We ran r²SCAN on monoclinic LiRbS₃Ti [C2/c, #15] and found that its splitting of the top two valence bands is 0.10 eV. When FeH2C8O8F12 [P-1] is calculated with r2SCAN+U+rVV10, the elastic stiffness constant C11 is 13.5 GPa, the elastic stiffness constant C12 is 12.2 GPa, the elastic stiffness constant C13 is 7.6 GPa, the elastic stiffness constant C22 is 18.0 GPa, the elastic stiffness constant C23 is 5.0 GPa and the elastic stiffness constant C33 is 28.4 GPa.